Calculated properties

crystal & symmetry & method & result & lab value \\
\hline
layered perovskite La$_2$Ag$_2$Ti$_3$O$_{10}$ & - & DFT-r2SCAN & high-frequency dielectric constant 5.58; lowest optical phonon frequency ω$_{opt}$(Γ) 12 cm-1; highest zone-centre phonon wavenumber with the longitudinal-optical (LO) correction 866 cm-1 & - \\
LiBF4 & Cmcm & DFT-r2SCAN & high-frequency dielectric constant 1.86 & - \\
Lu2O3 & Amm2 & PBE0 & high-frequency dielectric constant 3.24; lowest optical phonon frequency ω$_{opt}$(Γ) 115 cm-1; highest zone-centre phonon wavenumber with the longitudinal-optical (LO) correction 681 cm-1 & Lu2O3 (Ia-3): electronic permittivity 4 \\
SrWON$_2$ & Pna2$_1$, No. 33 & r2SCANh & high-frequency dielectric constant 7.14; lowest optical phonon frequency ω$_{opt}$(Γ) 84 cm-1; highest zone-centre phonon wavenumber with the longitudinal-optical (LO) correction 1085 cm-1 & - \\
Ba3SiO & P63/m & DFT-r2SCAN & high-frequency dielectric constant 12.00; lowest optical phonon frequency ω$_{opt}$(Γ) 54 cm-1; highest zone-centre phonon wavenumber with the longitudinal-optical (LO) correction 368 cm-1; average frequency of the IR-active modes 108 cm-1 & - \\
potassium magnesium phosphate & P2$_1$, No. 4 & DFT-r2SCAN & high-frequency dielectric constant 2.29; lowest optical phonon frequency ω$_{opt}$(Γ) 39 cm-1; highest zone-centre phonon wavenumber with the longitudinal-optical (LO) correction 1148 cm-1; average frequency of the IR-active modes 84 cm-1 & - \\
Cs$_4$NaLu$_3$Ta$_2$O$_{12}$ & P2$_1$2$_1$2, No. 18 & r2SCANh & high-frequency dielectric constant 3.32; lowest optical phonon frequency ω$_{opt}$(Γ) 9 cm-1; highest zone-centre phonon wavenumber with the longitudinal-optical (LO) correction 723 cm-1 & - \\
AgPa$_3$N$_4$S$_2$ & R3m, No. 160 & DFT-HSE06 & high-frequency dielectric constant 8.06; lowest optical phonon frequency ω$_{opt}$(Γ) 39 cm-1; highest zone-centre phonon wavenumber with the longitudinal-optical (LO) correction 738 cm-1 & - \\
P$_2$Te$_2$S & R-3m, No. 166 & HSE06+D3 & high-frequency dielectric constant 43.54; lowest optical phonon frequency ω$_{opt}$(Γ) -28 cm-1; highest zone-centre phonon wavenumber with the longitudinal-optical (LO) correction 360 cm-1 & - \\
VO2(M1) & P21/c & PBEsol+U, on the structure from r2SCAN+U & high-frequency dielectric constant 10.53 & electronic permittivity 9.7 \\
Ti4Ta2O13 & Ima2 & r2SCANh & high-frequency dielectric constant 6.27; lowest optical phonon frequency ω$_{opt}$(Γ) -22 cm-1; highest zone-centre phonon wavenumber with the longitudinal-optical (LO) correction 907 cm-1 & - \\
LaScO3 & R3c & PBE0 & high-frequency dielectric constant 4.28; lowest optical phonon frequency ω$_{opt}$(Γ) 85 cm-1; highest zone-centre phonon wavenumber with the longitudinal-optical (LO) correction 694 cm-1; average frequency of the IR-active modes 130 cm-1 & - \\
silver niobate & R3c, No. 161 & DFT-HSE06 & high-frequency dielectric constant 5.29; lowest optical phonon frequency ω$_{opt}$(Γ) 70 cm-1; highest zone-centre phonon wavenumber with the longitudinal-optical (LO) correction 919 cm-1 & - \\
scheelite-type lead tungstate & I4$_1$/a, No. 88 & r2SCANh & high-frequency dielectric constant 4.39; lowest optical phonon frequency ω$_{opt}$(Γ) 60 cm-1; highest zone-centre phonon wavenumber with the longitudinal-optical (LO) correction 936 cm-1 & electronic permittivity 4.3 (single crystal, in the basal plane, 293 K, infrared reflectivity oscillator fit) \\
K7NaNb8O16F16 & P1 & r2SCANh & high-frequency dielectric constant 2.99; lowest optical phonon frequency ω$_{opt}$(Γ) 33 cm-1; highest zone-centre phonon wavenumber with the longitudinal-optical (LO) correction 983 cm-1 & - \\
TiNbVO6 & Pc & HSE06, on the structure from r2SCAN & high-frequency dielectric constant 5.68 & - \\
NaBa$_4$Sc$_2$B$_8$O$_{18}$Cl$_3$ & P4$_2$nm, No. 102 & DFT-r2SCAN & high-frequency dielectric constant 2.87; lowest optical phonon frequency ω$_{opt}$(Γ) 15 cm-1; highest zone-centre phonon wavenumber with the longitudinal-optical (LO) correction 1432 cm-1; average frequency of the IR-active modes 99 cm-1 & - \\
Bi$_{24}$V$_2$O$_{41}$ & P222, No. 16 & DFT-r2SCAN & high-frequency dielectric constant 5.60; lowest optical phonon frequency ω$_{opt}$(Γ) 21 cm-1; highest zone-centre phonon wavenumber with the longitudinal-optical (LO) correction 819 cm-1; average frequency of the IR-active modes 48 cm-1 & - \\
Cu$_2$MgTiO$_4$ & C2/m, No. 12 & r2SCAN+U & high-frequency dielectric constant 5.74; lowest optical phonon frequency ω$_{opt}$(Γ) 81 cm-1; highest zone-centre phonon wavenumber with the longitudinal-optical (LO) correction 768 cm-1; ω$_{min}$ of the polar optical modes 106 cm-1; Δn(0) 3.65 & - \\
BaLa2O4 & Pnma & PBE0 & high-frequency dielectric constant 3.95; lowest optical phonon frequency ω$_{opt}$(Γ) 39 cm-1; highest zone-centre phonon wavenumber with the longitudinal-optical (LO) correction 559 cm-1; average frequency of the IR-active modes 94 cm-1 & - \\
WO3 & Fd-3m & DFT-r2SCAN & high-frequency dielectric constant 5.34; lowest optical phonon frequency ω$_{opt}$(Γ) -174 cm-1; highest zone-centre phonon wavenumber with the longitudinal-optical (LO) correction 986 cm-1 & WO3 (P21/c): electronic permittivity 5 (300 K) \\
LuZn$_3$Hf$_3$F$_{21}$ & C2/c, No. 15 & PBE0 & high-frequency dielectric constant 1.95; lowest optical phonon frequency ω$_{opt}$(Γ) 27 cm-1; highest zone-centre phonon wavenumber with the longitudinal-optical (LO) correction 656 cm-1 & - \\
Na14Cu7Ti5Sn2O28 & P2/m & HSE06, on the structure from r2SCAN+U & high-frequency dielectric constant 3.85 & - \\
rock-salt lead sulfide & - & DFT-r2SCAN & high-frequency dielectric constant 13.96; lowest optical phonon frequency ω$_{opt}$(Γ) 41 cm-1; highest zone-centre phonon wavenumber with the longitudinal-optical (LO) correction 221 cm-1 & electronic permittivity 17.2 (cubic) \\
beta-arsenic telluride & - & HSE06+D3 & high-frequency dielectric constant 34.49; lowest optical phonon frequency ω$_{opt}$(Γ) 47 cm-1; highest zone-centre phonon wavenumber with the longitudinal-optical (LO) correction 226 cm-1 & - \\
strontium niobium oxynitride & Ima2, No. 46 & r2SCANh & high-frequency dielectric constant 7.33; lowest optical phonon frequency ω$_{opt}$(Γ) -261 cm-1; highest zone-centre phonon wavenumber with the longitudinal-optical (LO) correction 1000 cm-1 & - \\
Li$_3$Ta$_3$OS$_2$F$_{12}$ & Cmcm, No. 63 & r2SCANh & high-frequency dielectric constant 2.28; lowest optical phonon frequency ω$_{opt}$(Γ) -12 cm-1; highest zone-centre phonon wavenumber with the longitudinal-optical (LO) correction 908 cm-1 & - \\
Mg$_7$BeSi$_{16}$O$_{40}$ & P2, No. 3 & DFT-r2SCAN & high-frequency dielectric constant 2.22; lowest optical phonon frequency ω$_{opt}$(Γ) 38 cm-1; highest zone-centre phonon wavenumber with the longitudinal-optical (LO) correction 1232 cm-1 & - \\
Pa3Ir3Sb4 & I-43d & DFT-r2SCAN & high-frequency dielectric constant 29.72; lowest optical phonon frequency ω$_{opt}$(Γ) 68 cm-1; highest zone-centre phonon wavenumber with the longitudinal-optical (LO) correction 193 cm-1 & - \\
Cs$_2$AuPO$_4$ & C2/m, No. 12 & DFT-r2SCAN & high-frequency dielectric constant 3.03; lowest optical phonon frequency ω$_{opt}$(Γ) 38 cm-1; highest zone-centre phonon wavenumber with the longitudinal-optical (LO) correction 1139 cm-1 & - \\
scandium tantalate & I4$_1$/a, No. 88 & DFT-r2SCAN & high-frequency dielectric constant 4.93; lowest optical phonon frequency ω$_{opt}$(Γ) 77 cm-1; highest zone-centre phonon wavenumber with the longitudinal-optical (LO) correction 807 cm-1; average frequency of the IR-active modes 96 cm-1 & - \\
Rb$_2$ZrAs$_2$ & Ibam, No. 72 & DFT-r2SCAN & high-frequency dielectric constant 6.01 & - \\